Relaxed structures from a DFT study of C on N's site at the threading edge (a-type) dislocation in AlN (P63mc)

They can include metastable forms and reference structures, such as a clean host or a free molecule. Learned potentials proposed many of the starting structures, and made any amorphous part.

The defect in the dipole's cell (Al340CN339, charge +2, net moment 1 μB), relaxed in r2SCAN:
680
Lattice="26.4386 0 -0.0002 1.6211 26.9622 -0.0001 0 0 9.9566" pbc="T T T"
Al 23.651 13.592 0.002
Al 26.29 19.347 0
C 23.382 20.788 1.514
N 8.967 9.054 1.817
N 18.949 0.147 1.904
N 22.215 0.136 1.906
N 15.638 0.315 1.9
N 25.53 0.275 1.901
N 2.419 0.458 1.898
N 12.313 0.529 1.898
N 5.732 0.617 1.898
N 9.018 0.658 1.899
N 20.59 2.799 1.897
N 23.827 2.831 1.898
N 17.352 2.863 1.897
N 0.671 2.959 1.897
N 14.058 3.032 1.898
N 3.991 3.135 1.897
N 7.351 3.322 1.9
N 10.704 3.268 1.899
N 19.023 5.492 1.892
N 22.2 5.472 1.892
N 25.39 5.535 1.894
N 15.824 5.598 1.895
N 2.183 5.679 1.898
N 12.552 5.808 1.902
N 5.485 5.904 1.905
N 8.981 6.243 1.927
N 17.612 8.248 1.882
N 20.658 8.17 1.884
N 23.722 8.19 1.886
N 26.77 8.307 1.886
N 14.619 8.422 1.878
N 3.321 8.509 1.879
N 11.734 8.697 1.855
N 6.185 8.793 1.851
N 19.195 10.92 1.877
N 22.179 10.875 1.88
N 25.159 10.967 1.883
N 16.254 11.097 1.876
N 1.655 11.178 1.883
N 13.351 11.335 1.869
N 4.562 11.412 1.871
N 7.469 11.63 1.853
N 10.465 11.6 1.853
N 20.694 13.572 1.872
N 23.644 13.606 1.881
N 17.781 13.767 1.875
N 26.54 13.854 1.888
N 14.876 14.004 1.873
N 3.023 14.067 1.881
N 11.956 14.218 1.866
N 5.962 14.252 1.87
N 8.964 14.304 1.865
N 22.166 16.188 1.863
N 19.299 16.41 1.872
N 24.989 16.517 1.889
N 1.48 16.73 1.891
N 16.406 16.676 1.874
N 4.441 16.898 1.88
N 13.465 16.869 1.872
N 7.45 16.983 1.874
N 10.472 16.974 1.872
N 20.937 18.992 1.858
N 18.046 19.331 1.866
N 26.27 19.36 1.895
N 2.848 19.535 1.886
N 15.068 19.516 1.876
N 5.899 19.638 1.883
N 12.037 19.631 1.878
N 8.972 19.673 1.879
N 20.168 21.822 1.894
N 24.308 21.804 1.854
N 16.934 22.078 1.891
N 27.506 22.094 1.896
N 4.243 22.24 1.893
N 13.745 22.239 1.888
N 7.411 22.319 1.889
N 10.576 22.321 1.887
N 22.209 24.357 1.919
N 25.576 24.532 1.912
N 18.827 24.559 1.904
N 2.481 24.759 1.9
N 15.502 24.782 1.896
N 5.758 24.907 1.896
N 12.237 24.931 1.894
N 9.002 24.973 1.894
Al 18.958 1.974 2.476
Al 22.21 1.965 2.477
Al 15.671 2.124 2.475
Al 25.495 2.085 2.477
Al 2.37 2.253 2.477
Al 12.346 2.336 2.475
Al 5.702 2.423 2.475
Al 9.019 2.475 2.475
Al 20.604 4.606 2.477
Al 23.806 4.637 2.478
Al 17.4 4.669 2.477
Al 0.6 4.755 2.479
Al 14.15 4.829 2.478
Al 3.88 4.924 2.479
Al 7.258 5.122 2.492
Al 10.824 5.053 2.505
Al 19.107 7.289 2.48
Al 22.194 7.269 2.481
Al 25.284 7.332 2.482
Al 16.048 7.394 2.48
Al 1.907 7.469 2.484
Al 13.051 7.581 2.481
Al 4.89 7.663 2.483
Al 10.199 7.891 2.482
Al 7.688 7.96 2.492
Al 17.67 10.039 2.479
Al 20.672 9.955 2.481
Al 23.694 9.975 2.484
Al 26.691 10.098 2.484
Al 14.719 10.222 2.474
Al 3.195 10.303 2.479
Al 11.817 10.481 2.468
Al 6.092 10.558 2.473
Al 8.96 10.752 2.468
Al 22.174 12.639 2.487
Al 19.182 12.691 2.48
Al 25.157 12.738 2.489
Al 16.253 12.889 2.474
Al 1.638 12.967 2.483
Al 13.348 13.126 2.47
Al 4.554 13.19 2.477
Al 7.478 13.376 2.474
Al 10.44 13.351 2.472
Al 20.658 15.308 2.488
Al 23.656 15.34 2.505
Al 17.762 15.549 2.476
Al 26.548 15.625 2.492
Al 3.025 15.848 2.484
Al 14.869 15.797 2.471
Al 5.974 16.02 2.477
Al 11.94 15.992 2.473
Al 8.961 16.071 2.474
Al 19.34 18.178 2.461
Al 1.437 18.507 2.489
Al 16.479 18.469 2.47
Al 4.416 18.677 2.48
Al 13.514 18.653 2.472
Al 7.45 18.761 2.475
Al 10.493 18.754 2.473
Al 21.532 20.66 2.475
Al 18.438 21.093 2.468
Al 26.052 21.112 2.49
Al 2.72 21.314 2.481
Al 15.278 21.295 2.469
Al 5.856 21.422 2.476
Al 12.133 21.415 2.471
Al 8.995 21.457 2.473
Al 20.429 23.624 2.472
Al 23.937 23.672 2.494
Al 17.093 23.867 2.471
Al 27.329 23.881 2.481
Al 4.167 24.029 2.477
Al 13.828 24.031 2.471
Al 7.398 24.11 2.474
Al 10.608 24.113 2.472
Al 22.196 26.239 2.477
Al 18.873 26.374 2.475
Al 25.526 26.371 2.474
Al 2.425 26.554 2.478
Al 15.549 26.583 2.473
Al 5.732 26.704 2.475
Al 12.26 26.733 2.473
Al 9.004 26.775 2.473
Al 22.087 17.82 2.57
Al 25.031 18.217 2.557
N 10.234 7.811 4.339
N 7.658 7.858 4.34
N 8.955 10.723 4.325
N 10.428 13.331 4.348
N 7.48 13.358 4.349
N 19.319 18.144 4.326
N 18.959 1.987 4.388
N 22.212 1.981 4.388
N 15.672 2.143 4.388
N 25.497 2.114 4.384
N 2.367 2.28 4.386
N 5.701 2.447 4.39
N 12.341 2.36 4.39
N 9.017 2.496 4.39
N 20.607 4.616 4.381
N 17.405 4.68 4.382
N 23.806 4.652 4.382
N 0.595 4.775 4.382
N 14.154 4.846 4.385
N 3.87 4.944 4.386
N 7.258 5.145 4.393
N 10.795 5.092 4.391
N 19.113 7.288 4.372
N 22.195 7.272 4.374
N 25.278 7.334 4.374
N 16.063 7.385 4.369
N 1.889 7.463 4.37
N 4.853 7.637 4.362
N 13.08 7.556 4.361
N 17.666 10.028 4.366
N 20.673 9.953 4.369
N 23.696 9.975 4.372
N 26.694 10.09 4.371
N 14.714 10.201 4.363
N 3.195 10.288 4.367
N 6.092 10.53 4.351
N 11.812 10.454 4.352
N 22.177 12.643 4.371
N 19.176 12.684 4.364
N 25.168 12.737 4.374
N 16.238 12.868 4.362
N 1.642 12.96 4.373
N 13.332 13.104 4.359
N 4.561 13.174 4.363
N 20.667 15.318 4.361
N 23.666 15.356 4.376
N 17.75 15.526 4.359
N 26.527 15.645 4.378
N 3.019 15.841 4.373
N 14.857 15.776 4.362
N 5.973 16.01 4.363
N 11.929 15.977 4.358
N 8.956 16.061 4.358
N 22.172 17.883 4.371
N 24.871 18.339 4.391
N 1.386 18.512 4.377
N 16.475 18.45 4.36
N 13.513 18.643 4.365
N 4.398 18.673 4.374
N 10.491 18.749 4.366
N 7.442 18.759 4.369
N 21.687 20.586 4.4
N 18.507 21.075 4.394
N 25.939 21.148 4.38
N 2.68 21.315 4.386
N 15.305 21.295 4.382
N 5.841 21.427 4.38
N 12.141 21.42 4.377
N 8.992 21.463 4.376
N 20.474 23.628 4.398
N 23.96 23.673 4.391
N 17.112 23.878 4.388
N 27.31 23.898 4.395
N 4.153 24.042 4.388
N 13.835 24.045 4.383
N 7.393 24.124 4.383
N 10.608 24.126 4.381
N 22.203 26.246 4.398
N 18.88 26.388 4.393
N 25.531 26.411 4.384
N 2.419 26.58 4.388
N 15.551 26.604 4.388
N 5.729 26.725 4.387
N 9.003 26.794 4.386
N 12.259 26.753 4.386
Al 12.557 5.816 4.939
Al 5.47 5.913 4.936
Al 8.969 6.301 4.862
Al 8.963 8.994 4.938
Al 18.937 0.187 4.966
Al 22.216 0.188 4.968
Al 15.628 0.347 4.964
Al 25.549 0.336 4.968
Al 2.429 0.497 4.966
Al 5.737 0.643 4.962
Al 12.306 0.556 4.961
Al 9.017 0.681 4.96
Al 20.587 2.827 4.964
Al 17.345 2.89 4.962
Al 23.831 2.866 4.964
Al 0.678 2.996 4.963
Al 14.053 3.06 4.959
Al 3.994 3.165 4.96
Al 7.352 3.347 4.953
Al 10.701 3.3 4.952
Al 19.024 5.504 4.962
Al 22.199 5.486 4.963
Al 15.829 5.609 4.956
Al 25.389 5.552 4.962
Al 2.176 5.694 4.956
Al 17.611 8.24 4.965
Al 20.657 8.166 4.967
Al 23.722 8.187 4.968
Al 26.769 8.3 4.967
Al 14.621 8.405 4.962
Al 3.316 8.492 4.965
Al 11.729 8.664 4.952
Al 6.191 8.752 4.954
Al 19.184 10.903 4.97
Al 22.178 10.861 4.974
Al 25.168 10.949 4.975
Al 16.237 11.072 4.964
Al 1.668 11.153 4.97
Al 13.334 11.308 4.959
Al 4.578 11.384 4.964
Al 7.48 11.598 4.958
Al 10.45 11.568 4.956
Al 20.679 13.552 4.979
Al 23.651 13.583 4.987
Al 17.754 13.734 4.966
Al 26.56 13.825 4.979
Al 3.045 14.039 4.972
Al 14.851 13.974 4.961
Al 5.979 14.228 4.965
Al 11.936 14.193 4.96
Al 8.962 14.285 4.96
Al 22.151 16.162 5.013
Al 19.262 16.371 4.971
Al 25 16.481 5.008
Al 16.378 16.646 4.963
Al 1.501 16.705 4.984
Al 13.448 16.848 4.963
Al 4.458 16.878 4.973
Al 7.456 16.97 4.965
Al 10.466 16.961 4.962
Al 20.8 18.966 4.963
Al 18.016 19.299 4.969
Al 26.294 19.366 5.008
Al 2.855 19.522 4.982
Al 15.059 19.501 4.965
Al 5.905 19.634 4.971
Al 12.035 19.625 4.965
Al 8.974 19.67 4.966
Al 20.249 21.822 4.969
Al 16.951 22.087 4.967
Al 27.523 22.13 4.992
Al 13.749 22.249 4.965
Al 4.248 22.254 4.974
Al 7.416 22.33 4.967
Al 10.579 22.33 4.964
Al 22.184 24.431 4.981
Al 18.82 24.586 4.969
Al 25.63 24.657 4.988
Al 2.499 24.803 4.976
Al 15.498 24.805 4.965
Al 5.767 24.932 4.968
Al 12.235 24.95 4.963
Al 9.005 24.992 4.964
Al 23.312 19.128 5.081
Al 24.469 22.062 5.123
N 11.733 8.697 6.833
N 6.185 8.794 6.83
N 8.967 9.054 6.795
N 13.35 11.334 6.847
N 4.563 11.412 6.849
N 7.469 11.63 6.832
N 10.465 11.6 6.832
N 11.954 14.218 6.844
N 5.963 14.251 6.848
N 8.963 14.304 6.843
N 19.269 16.39 6.848
N 10.469 16.975 6.85
N 20.765 18.951 6.809
N 18.95 0.153 6.883
N 22.218 0.152 6.885
N 15.641 0.312 6.879
N 25.539 0.297 6.88
N 2.421 0.461 6.876
N 12.314 0.528 6.877
N 5.732 0.617 6.876
N 9.018 0.658 6.877
N 20.588 2.804 6.875
N 23.828 2.837 6.877
N 17.351 2.865 6.876
N 0.675 2.966 6.875
N 14.059 3.031 6.876
N 3.992 3.136 6.875
N 7.352 3.322 6.878
N 10.705 3.267 6.877
N 19.022 5.494 6.871
N 22.199 5.475 6.871
N 25.391 5.539 6.873
N 15.824 5.598 6.874
N 2.185 5.683 6.876
N 12.552 5.807 6.88
N 5.485 5.904 6.883
N 8.981 6.243 6.906
N 17.612 8.249 6.861
N 20.658 8.172 6.863
N 23.722 8.193 6.865
N 26.77 8.31 6.864
N 14.618 8.421 6.856
N 3.321 8.511 6.858
N 19.195 10.921 6.855
N 22.179 10.88 6.859
N 25.158 10.974 6.862
N 16.251 11.093 6.854
N 1.655 11.181 6.861
N 20.69 13.58 6.854
N 23.641 13.622 6.862
N 17.773 13.757 6.852
N 26.541 13.863 6.869
N 14.873 14.001 6.851
N 3.025 14.067 6.859
N 22.148 16.212 6.86
N 24.996 16.541 6.884
N 1.487 16.731 6.868
N 16.392 16.671 6.854
N 4.444 16.897 6.859
N 13.459 16.869 6.85
N 7.45 16.983 6.852
N 23.347 19.21 6.932
N 17.993 19.32 6.852
N 26.299 19.373 6.871
N 2.85 19.53 6.868
N 15.047 19.517 6.852
N 5.899 19.637 6.861
N 12.03 19.632 6.855
N 8.969 19.673 6.857
N 20.24 21.804 6.872
N 24.369 21.945 6.904
N 16.947 22.075 6.869
N 27.507 22.099 6.877
N 4.241 22.239 6.871
N 13.747 22.24 6.866
N 7.41 22.319 6.867
N 10.575 22.321 6.865
N 22.217 24.385 6.901
N 18.84 24.548 6.885
N 25.607 24.607 6.891
N 2.485 24.766 6.88
N 15.506 24.779 6.875
N 5.758 24.907 6.874
N 12.238 24.93 6.872
N 9.002 24.973 6.872
Al 11.816 10.48 7.447
Al 8.96 10.752 7.446
Al 13.345 13.124 7.449
Al 21.555 20.521 7.409
Al 18.453 21.072 7.436
Al 25.975 21.142 7.443
Al 15.282 21.293 7.444
Al 12.133 21.415 7.448
Al 17.101 23.863 7.449
Al 13.83 24.03 7.449
Al 18.958 1.976 7.454
Al 22.209 1.972 7.456
Al 15.672 2.122 7.453
Al 25.5 2.096 7.457
Al 2.371 2.256 7.455
Al 12.346 2.336 7.454
Al 5.702 2.424 7.454
Al 9.02 2.475 7.453
Al 20.604 4.609 7.456
Al 23.807 4.641 7.457
Al 17.4 4.669 7.455
Al 0.602 4.76 7.457
Al 14.151 4.828 7.457
Al 3.88 4.925 7.458
Al 7.258 5.122 7.47
Al 10.824 5.052 7.483
Al 19.107 7.29 7.458
Al 22.194 7.271 7.459
Al 25.283 7.335 7.461
Al 16.048 7.394 7.459
Al 1.907 7.472 7.462
Al 13.05 7.58 7.46
Al 4.89 7.664 7.461
Al 10.199 7.89 7.461
Al 7.687 7.96 7.47
Al 17.669 10.04 7.457
Al 20.672 9.957 7.46
Al 23.693 9.98 7.463
Al 26.69 10.102 7.463
Al 14.718 10.22 7.453
Al 3.195 10.305 7.457
Al 6.092 10.558 7.451
Al 22.173 12.649 7.465
Al 19.181 12.694 7.458
Al 25.155 12.75 7.468
Al 16.248 12.883 7.453
Al 1.636 12.973 7.462
Al 4.554 13.19 7.455
Al 7.478 13.375 7.453
Al 10.439 13.35 7.451
Al 20.656 15.327 7.47
Al 23.652 15.372 7.482
Al 17.747 15.535 7.454
Al 26.534 15.651 7.473
Al 3.023 15.85 7.461
Al 14.86 15.793 7.45
Al 5.974 16.019 7.456
Al 11.936 15.991 7.451
Al 8.96 16.071 7.452
Al 22.128 17.923 7.476
Al 19.279 18.15 7.459
Al 24.896 18.34 7.479
Al 1.414 18.513 7.47
Al 16.448 18.466 7.451
Al 4.414 18.676 7.458
Al 13.502 18.653 7.451
Al 7.448 18.761 7.453
Al 10.489 18.754 7.451
Al 2.708 21.313 7.456
Al 5.854 21.421 7.453
Al 8.994 21.458 7.45
Al 20.462 23.615 7.452
Al 23.975 23.664 7.459
Al 27.324 23.888 7.455
Al 4.165 24.028 7.455
Al 7.398 24.11 7.452
Al 10.608 24.113 7.451
Al 22.201 26.244 7.456
Al 18.879 26.368 7.452
Al 25.536 26.4 7.461
Al 2.425 26.56 7.456
Al 15.551 26.581 7.451
Al 5.732 26.704 7.453
Al 12.26 26.733 7.451
Al 9.005 26.775 7.451
N 16.063 7.385 9.347
N 1.888 7.463 9.349
N 4.853 7.637 9.34
N 13.08 7.556 9.339
N 10.234 7.811 9.317
N 7.658 7.857 9.319
N 17.667 10.029 9.344
N 20.673 9.954 9.348
N 26.693 10.091 9.349
N 14.714 10.201 9.342
N 3.194 10.288 9.346
N 6.092 10.53 9.329
N 11.812 10.453 9.33
N 8.956 10.723 9.303
N 22.178 12.645 9.348
N 19.178 12.688 9.343
N 16.239 12.867 9.342
N 13.332 13.104 9.338
N 4.561 13.173 9.342
N 10.428 13.331 9.326
N 7.48 13.358 9.328
N 20.673 15.329 9.345
N 17.75 15.524 9.341
N 14.857 15.775 9.341
N 5.975 16.009 9.342
N 11.929 15.976 9.337
N 8.957 16.06 9.336
N 19.318 18.143 9.339
N 16.471 18.45 9.344
N 13.511 18.643 9.345
N 10.491 18.749 9.345
N 7.445 18.758 9.347
N 21.584 20.582 9.292
N 18.96 1.986 9.367
N 22.212 1.979 9.368
N 15.672 2.144 9.365
N 25.496 2.11 9.366
N 2.367 2.28 9.365
N 5.701 2.447 9.368
N 12.341 2.361 9.368
N 9.018 2.496 9.368
N 20.607 4.616 9.36
N 17.405 4.679 9.36
N 23.806 4.651 9.36
N 0.594 4.774 9.361
N 14.154 4.847 9.363
N 3.87 4.944 9.364
N 7.258 5.145 9.371
N 10.795 5.092 9.369
N 19.113 7.289 9.351
N 22.195 7.272 9.352
N 25.277 7.334 9.352
N 23.696 9.975 9.35
N 25.166 12.739 9.352
N 1.641 12.961 9.352
N 23.667 15.363 9.355
N 26.526 15.648 9.364
N 3.022 15.838 9.352
N 22.196 17.93 9.355
N 24.873 18.348 9.374
N 1.399 18.506 9.367
N 4.405 18.671 9.353
N 18.483 21.081 9.358
N 26.007 21.127 9.362
N 2.695 21.316 9.365
N 15.299 21.296 9.357
N 5.846 21.427 9.358
N 12.14 21.42 9.354
N 8.993 21.463 9.354
N 20.47 23.628 9.379
N 23.963 23.653 9.396
N 17.109 23.881 9.367
N 27.312 23.896 9.376
N 4.155 24.043 9.367
N 13.834 24.045 9.362
N 7.394 24.125 9.361
N 10.608 24.126 9.36
N 22.204 26.24 9.381
N 18.88 26.389 9.369
N 25.529 26.4 9.377
N 2.419 26.58 9.368
N 15.55 26.605 9.366
N 5.729 26.726 9.366
N 9.003 26.794 9.364
N 12.258 26.753 9.364
Al 23.307 19.374 9.721
Al 8.969 6.301 9.84
Al 18.937 0.185 9.942
Al 22.215 0.183 9.946
Al 15.627 0.348 9.941
Al 25.546 0.329 9.946
Al 2.428 0.496 9.944
Al 5.737 0.644 9.94
Al 12.306 0.557 9.939
Al 9.017 0.681 9.938
Al 20.587 2.826 9.943
Al 17.345 2.89 9.94
Al 23.83 2.864 9.942
Al 0.677 2.994 9.941
Al 14.053 3.061 9.937
Al 3.993 3.165 9.938
Al 7.351 3.347 9.931
Al 10.701 3.3 9.93
Al 19.024 5.504 9.94
Al 22.2 5.486 9.942
Al 15.83 5.609 9.935
Al 25.388 5.551 9.94
Al 2.175 5.694 9.934
Al 12.557 5.817 9.918
Al 5.47 5.912 9.914
Al 17.612 8.241 9.943
Al 20.657 8.167 9.945
Al 23.721 8.188 9.946
Al 26.769 8.3 9.945
Al 14.621 8.405 9.941
Al 3.316 8.491 9.943
Al 11.729 8.664 9.93
Al 6.191 8.752 9.932
Al 8.963 8.994 9.916
Al 19.186 10.905 9.947
Al 16.237 11.072 9.943
Al 1.667 11.154 9.947
Al 13.334 11.308 9.937
Al 4.578 11.383 9.942
Al 7.48 11.598 9.937
Al 10.45 11.568 9.935
Al 17.755 13.734 9.945
Al 3.045 14.038 9.949
Al 14.852 13.974 9.94
Al 5.979 14.227 9.943
Al 11.937 14.193 9.938
Al 8.963 14.285 9.938
Al 19.264 16.368 9.95
Al 24.991 16.523 9.938
Al 16.379 16.646 9.941
Al 13.448 16.848 9.941
Al 4.459 16.878 9.949
Al 7.457 16.97 9.943
Al 10.467 16.961 9.941
Al 20.823 18.959 9.939
Al 18.014 19.309 9.937
Al 15.057 19.503 9.945
Al 5.908 19.634 9.948
Al 12.034 19.625 9.944
Al 8.975 19.67 9.944
Al 20.216 21.815 9.918
Al 24.451 21.953 9.909
Al 16.942 22.089 9.94
Al 13.746 22.25 9.942
Al 4.253 22.254 9.949
Al 7.417 22.33 9.945
Al 10.578 22.33 9.942
Al 22.184 24.419 9.947
Al 18.817 24.588 9.943
Al 2.497 24.801 9.95
Al 15.496 24.807 9.942
Al 5.767 24.933 9.945
Al 9.005 24.993 9.942
Al 12.235 24.951 9.941
Al 22.178 10.863 9.951
Al 25.167 10.951 9.951
Al 20.684 13.56 9.952
Al 26.556 13.831 9.95
Al 22.161 16.206 9.954
Al 1.502 16.703 9.956
Al 2.861 19.523 9.952
Al 27.534 22.123 9.95
Al 25.618 24.627 9.955
